Simulation summary

The 119Sn Mössbauer spectrum of Ag2GaSnSe4 [I-4] was studied in r²SCAN+rVV10, where its isomer shift against CaSnO3 or SnO2 (Sn) equals 2.94 mm/s, its quadrupole splitting (Sn) equals 0.15 mm/s, its field gradient Vzz (Sn) equals -1.80 ×10²¹ V/m² and its field gradient's asymmetry (Sn) equals 0.00. CuU2Si2O10(OH)2·6H2O [P-1] was studied in r²SCAN+U, where its volume equals 10.4 Å³/atom. Within r2SCAN, Mo2NiPt [Pmmn] is found to have a unscreened plasma energy of free electrons of 4.80 eV, a least unscreened plasma energy over polarisations of 3.34 eV, a lowest plasmon of 13.26 eV, a sunlight absorbed by an opaque piece of 36 %, a daylight through a 10 nm film of 12 % and a width of hyperbolic range of 0.00 eV. Within r2SCAN, Ni2AuSn4 [R-3m] is found to have an interband ε2 (3 eV) of 17 and an interband ε2 (5 eV) of 6.3. Within r2SCAN, YRu2As2 [I4/mmm] is found to have a formation energy of -0.79 eV/atom. Within r2SCAN, La2Pd7Al12 [P-6] is found to have an electrons per atom (filled shells, La 5d) of 2.2, a band centre from the Fermi level (filled shells, La 5d) of -2.41 eV, an electrons per atom (filled shells, La 4f) of 0.2, a band centre from the Fermi level (filled shells, La 4f) of -1.90 eV, an electrons per atom (filled shells, Pd 4d) of 9.3 and a band centre from the Fermi level (filled shells, Pd 4d) of -4.09 eV. Within HSE06, ZrSnSe3S [Pmn21] is found to have a calculated band gap of 0.44 eV. Within r²SCAN+rVV10, C12H12BBrCdN8 [P4/n] is found to have a field gradient Vzz (Br) of 17.2 ×10²¹ V/m², a field gradient's asymmetry (Br) of 0.00, a quadrupole coupling size (Br) of 128 MHz and a highest NQR line (Br) of 64.1 MHz. Within r2SCAN, Mg6IrPt5 [P2/m] is found to have an elastic constant (C44) of 85.9 GPa, an elastic constant (C55) of 18.4 GPa, an elastic constant (C66) of 87.0 GPa, an elastic constant (C15) of -29.5 GPa, an elastic constant (C25) of 24.2 GPa and an elastic constant (C35) of -17.6 GPa. Within r²SCAN+rVV10, Bi3B5O12 [Pnma] is found to have an electron effective mass of 1.20 m_e. ErNi2Si2 [I4/mmm] was studied in r2SCAN, where its unscreened plasma energy of free electrons equals 5.15 eV, its least unscreened plasma energy over polarisations equals 4.64 eV, its lowest plasmon equals 17.21 eV, its plasmonic quality −ε1/ε2 at 633 nm equals 0.20, its sunlight absorbed by an opaque piece equals 42 % and its daylight through a 10 nm film equals 42 %. CrNi5Rh2 [I4/mmm] was studied in r2SCAN, where its site moments (Cr) equals -2.78 μB and its site moments (Rh) equals 0.74 μB. Within r2SCAN, AgAu2Zn4 [P21/m] is found to have a mean Bader basin volume (Ag) of 16.9 Å³, a mean Bader basin volume (Au) of 20.6 Å³ and a mean Bader basin volume (Zn) of 13.3 Å³. C4H6Cl4N2Te [P-1] was studied in r²SCAN+rVV10, where its nearest neighbours (C–H) equals 1.09 Å, its nearest neighbours (C–N) equals 1.15 Å and its nearest neighbours (Te–Cl) equals 2.35 Å. Sr2Cu2Ga [Immm] was studied in r2SCAN, where its electrons per atom (filled shells, Cu 3d) equals 9.8, its band centre from the Fermi level (filled shells, Cu 3d) equals -2.98 eV, its electrons per atom (filled shells, Ga 4s) equals 1.6, its band centre from the Fermi level (filled shells, Ga 4s) equals -6.20 eV, its electrons per atom (filled shells, Ga 4p) equals 3.3 and its band centre from the Fermi level (filled shells, Ga 4p) equals -1.94 eV. Within r2SCAN, HfZr2TiO [P4/mmm] is found to have a states at the Fermi level of 0.94 per eV per atom. BiP2O6 [Cmcm] was studied in r2SCAN, where its mean Bader basin volume (Bi) equals 22.1 Å³, its mean Bader basin volume (P) equals 2.9 Å³ and its mean Bader basin volume (O) equals 16.3 Å³. Within r2SCAN, RhPt2 [Immm] is found to have a plasma frequency of 7.17 eV, a rms Fermi velocity of 5.12 ×10⁵ m/s, a resistivity times mean free path of 5.73 ×10⁻¹⁶ Ω m², a lowest plasma frequency of 6.95 eV, a highest plasma frequency of 7.52 eV and a resistivity times mean free path along best axis of 5.11 ×10⁻¹⁶ Ω m². Within r2SCAN, BaFeAsF [P4/nmm] is found to have a volume of 20.7 Å³/atom. SrCa3Pt8 [R3m] was studied in r2SCAN, where its states at Fermi level with spin-orbit coupling equals 0.66 per eV per atom. Within r2SCAN, Na2ClF [P4/nmm] is found to have an electrons per atom (filled shells, Cl 3p) of 5.8, a band centre from the valence band top (filled shells, Cl 3p) of -0.47 eV, an electrons per atom (filled shells, F 2p) of 5.8 and a band centre from the valence band top (filled shells, F 2p) of -1.80 eV. La3CoRh [P21/m] was studied in r2SCAN, where its site moments (Co) equals 1.47 μB. Within r²SCAN+U+rVV10, Cs3CoCl5 [I4/mcm] is found to have an other spins edge below the valence band top of 0.06 eV and an other spins edge above the conduction band bottom of 1.58 eV. LaCeRu2Sn2 [Cm] was studied in r2SCAN, where its states at the Fermi level per eV per atom of its element (La 5d) equals 0.20, its states at the Fermi level per eV per atom of its element (La 4f) equals 0.050, its states at the Fermi level per eV per atom of its element (Ce 5d) equals 0.29, its states at the Fermi level per eV per atom of its element (Ce 4f) equals 0.65, its states at the Fermi level per eV per atom of its element (Ru 4d) equals 0.41 and its states at the Fermi level per eV per atom of its element (Sn 5s) equals 0.035.